{"formula": "bare (110)-oriented RuAl surface", "case": "ordered monolayer of the phosphonic acid C6H7O3P (R-PO(OH)2 → RPO3* + H2, R = phenyl), 2-molecule cell, 3.19 molecules/nm²", "xc": "rev-vdW-DF2", "remark": "this kind of calculation missed its lab check; r2SCAN+rVV10's magnetism here may be an artefact; such tilts were far too large; the molecules pull a cation off the surface, and may etch it", "average tilt of the tails away from the perpendicular to the surface [°]": 34.5}
{"formula": "OH-terminated 4H-SiC(0001), one OH per outermost Si atom", "case": "ordered monolayer of the silanetriol C7H10O3Si (O-H* + R-Si(OH)3 → O-Si(OH)2R* + H2O, R = benzyl), 2-molecule cell, 3.49 molecules/nm²", "xc": "rev-vdW-DF2", "remark": "this kind of calculation missed its lab check; on the hexagonally stacked one of this polytype's two terraces; such tilts were far too large; the silanes aren't cross-linked", "average tilt of the tails away from the perpendicular to the surface [°]": 23}
{"formula": "bare tetragonal SrTiO3(001), TiO2-ended", "case": "ordered monolayer of the alcohol C12H26O (R-OH → RO* + H*, R = dodecyl, H* on a surface anion), 3-molecule cell, 4.95 molecules/nm²", "xc": "rev-vdW-DF2", "remark": "this kind of calculation missed its lab check; such tilts were far too large; protons moved, so the layer isn't quite the equation's product", "average tilt of the tails away from the perpendicular to the surface [°]": 32.3}
{"formula": "bare rutile TiO₂(110)", "case": "ordered monolayer of the sulfonic acid C6H6O3S (R-SO3H → RSO3* + H*, R = phenyl, H* on a surface anion), 2-molecule cell, 5.23 molecules/nm²", "xc": "rev-vdW-DF2", "remark": "this kind of calculation missed its lab check; sensitive to the slab's thickness; such tilts were far too large; not every molecule is bonded to the surface; protons moved, so the layer isn't quite the equation's product", "average tilt of the tails away from the perpendicular to the surface [°]": 53}
{"formula": "bare Rh(111)", "case": "ordered monolayer of the phosphonic acid C8H19O3P (R-PO(OH)2 → RPO3H* + ½ H2, R = octyl), 4.6 molecules per nm², 2 per cell", "xc": "rev-vdW-DF2", "remark": "this kind of calculation missed its lab check; such tilts were far too large", "average tilt of the tails away from the perpendicular to the surface [°]": 35}
{"formula": "diamond(111), with one H on each top C atom", "case": "ordered monolayer of the alkene C8H8 (C-H* + R-CH=CH2 → C-CH2CH2R*, R = phenyl), 5.21 molecules per nm², 2 per cell", "xc": "rev-vdW-DF2", "remark": "this kind of calculation missed its lab check; such tilts were far too large", "average tilt of the tails away from the perpendicular to the surface [°]": 13}
{"formula": "bare Ta(110)", "case": "ordered monolayer of the sulfonic acid C4H10O3S (R-SO3H → RSO3* + ½ H2, R = butyl), 3.72 molecules per nm², 2 per cell", "xc": "rev-vdW-DF2", "remark": "this kind of calculation missed its lab check; such tilts were far too large", "average tilt of the tails away from the perpendicular to the surface [°]": 61}
{"formula": "unmodified nickel (111)", "case": "ordered monolayer of the phosphonic acid C7H9O3P (R-PO(OH)2 → RPO3H* + ½ H2, R = benzyl), 2-molecule cell, 3.85 molecules/nm²", "xc": "rev-vdW-DF2", "remark": "this kind of calculation missed its lab check; such tilts were far too large", "average tilt of the tails away from the perpendicular to the surface [°]": 52.5}
{"formula": "unmodified platinum (111)", "case": "ordered monolayer of the phosphonic acid C6H7O3P (R-PO(OH)2 → RPO3* + H2, R = phenyl), 2-molecule cell, 4.28 molecules/nm²", "xc": "rev-vdW-DF2", "remark": "this kind of calculation missed its lab check; such tilts were far too large", "average tilt of the tails away from the perpendicular to the surface [°]": 1}
{"formula": "pristine Ta-terminated θ-TaN (0001) surface", "case": "ordered monolayer of the thiol C6H6S (R-SH → RS* + ½ H2, R = phenyl), 2-molecule cell, 3.84 molecules/nm²", "xc": "rev-vdW-DF2", "remark": "this kind of calculation missed its lab check; such tilts were far too large; a ring has leant over, and binds through its carbons", "average tilt of the tails away from the perpendicular to the surface [°]": 47.5}
{"formula": "bare hexagonal La2O3(0001)", "case": "ordered monolayer of the alcohol C10H5F17O (R-OH → RO* + H*, R = 1H,1H,2H,2H-perfluorodecyl, H* on a surface anion), 3.74 molecules per nm², 2 per cell", "xc": "rev-vdW-DF2", "remark": "this kind of calculation missed its lab check; such tilts were far too large; includes a rearrangement of the surface", "average tilt of the tails away from the perpendicular to the surface [°]": 29}